Sr2HgO3 (R-3m) by DSH -> calculated E_gap 4.91 eV
arsenopyrite-type RuSbS by HSE06 -> calculated E_gap 1.55 eV
LiNbO3-type magnesium titanium trioxide (R3c) by GW (G0W0@r²SCAN) -> calculated E_gap 5.63 eV [measured: MgTiO3 (R-3): band gap 3.7 eV (298 K)]
Rb2KInBr4 (P2/m), -1% uniaxial strain along [001] by GLLB-SC -> calculated E_gap 5.24 eV
NbTa2Mo3 (Amm2), on the lattice of NbW2Mo3 by r2SCAN -> mean nearest-neighbour distance 2.716 angstrom, average Ta-site bond length (first coordination sphere) 2.874 angstrom
RuPtAgAl3 (Amm2) by HSE06 -> mean density of states in a window of roughly ±0.2 eV centred on E_F 0.387 states/eV per atom
HfPtNiAl (F-43m) by HSE06 -> calculated E_gap 0.00 eV
BaMn2PbGe (Cmcm) by r2SCAN (remark: not the ground state) -> mean density of states in a window of roughly ±0.4 eV centred on E_F 0.326 states/eV per atom, spin polarisation in the vicinity of the Fermi level 22.01 %, highest Gamma-point phonon wavenumber of the calculated cell 217.4 cm^-1, largest local spin magnetic moment μ_spin 4.135 Bohr magnetons
TaTiB4 (Pmma), 2 + 2 superlattice by PBEsol -> ΔH_f -0.96 eV/atom
Cs3RbTeHI (I4mm) by r²SCAN+D3(BJ) (remark: doubtful: it includes the strain energy of another functional's geometry) -> alloy formation enthalpy from the I4mm parent compounds Cs4TeHI and Rb4TeHI 20.40 meV per atom
Pt3Al (Pm-3m), +1.6% biaxial strain in the (110) plane, other dimensions held by LDA -> mean density of states in a window of roughly ±0.2 eV centred on E_F 0.686 states/eV per atom, average v_F 3.876 10⁵ m/s, strain energy 14.33 meV per atom, mean in-plane stress (negative in compression) 9.585 GPa
TaWMoAs3 (R3), on the lattice of TaWMoP3 by r2SCAN -> mean density of states in a window of roughly ±0.2 eV centred on E_F 0.474 states/eV per atom, directionally averaged bare plasma frequency 4.814 eV, bare in-plane plasma frequency ω_p,ab 4.183 eV, intraband plasma energy for polarisation parallel to the c axis 5.877 eV, mean ρ_0 × λ over crystal directions 11.65 10⁻¹⁶ Ω m², ρ_0λ within the basal plane 14.08 10⁻¹⁶ Ω m²